{"formula": "Na₃Pt₄Ge₄", "sg": "I4̄3m", "xc": "r2SCAN meta-GGA", "resistivity ρ at 300 K [μΩ·cm]": 27.4}
{"formula": "La₁₁Mg₉Co₄ (120) surface", "sg": "Cmmm", "xc": "r2SCAN meta-GGA", "remark": "perhaps lowered by a distortion", "surface energy γ [J m⁻²]": 0.76}
{"formula": "Ni₃RhAl₄", "sg": "P4/mmm", "xc": "r2SCAN meta-GGA", "cell volume per atom [Å^3/atom]": 12.1}
{"formula": "In₂Te₂S", "sg": "R3m", "case": "temperature: 300", "xc": "Boltzmann equation in r²SCAN+rVV10", "mean phonon Γ/ω at 300 K (r2SCAN BTE) [%]": 9.00}
{"formula": "Au₂GeO₃", "sg": "P2₁2₁2₁", "xc": "HSE06 hybrid DFT", "cell volume per atom [Å^3/atom]": 16.3}
{"formula": "pyrochlore lutetium titanate", "sg": "Fd3̄m", "xc": "HSE06 hybrid DFT", "calculated minimum direct band gap [eV]": 4.47, "calculated E_g^SOC [eV]": 4.43, "density ρ [g/cm³]": 7.42, "formation energy ΔE_cp relative to the most competing phases [meV/atom]": 21, "experimental value": "density 7290 kg/m³, or 7.29 g/cm³"}
{"formula": "NiAs-type scandium monotelluride", "sg": "P6₃/mmc", "xc": "r²SCAN, from the Fermi surface", "direction-averaged plasma frequency [eV]": 3.09}
{"formula": "MnFeAl (102) surface", "sg": "P4/nmm", "xc": "r2SCAN meta-GGA", "workfunction [eV]": 4.29}